| Compound | Symmetry | System | Functional | Result |
|---|---|---|---|---|
| (0 0 1)-oriented RhNi$_{5}$Cu$_{6}$ surface | P2/m | 6.1 Å film | SevenNet-l3i5 (machine-learned potential) | surface formation energy 1.5 J/m² |
| V$_{4}$CuAgGa$_{2}$ | Pm | - | HSE12s | D(E) averaged from about 0.4 eV below to about 0.4 eV above E$_{F}$ 0.390 states/eV per atom |
| SrRhCoAs$_{2}$ | I$\bar{4}$m2 | - | DFT (PBEsol) | elastic modulus C$_{33}$ 93.08 GPa; elastic modulus C$_{44}$ 34.12 GPa; Poisson's ratio from the Hill-averaged bulk and shear moduli 0.317; longitudinal sound velocity v$_{l}$ (polycrystalline) 4.329 km s⁻¹; shear sound speed (polycrystalline) 2.239 km s⁻¹; θ$_{D}$ from the mean sound velocity 282.7 K |
| double perovskite MgNd$_{2}$TiO$_{6}$ | - | - | DFT (PBEsol) | largest on-site spin moment 2.860 μ_B |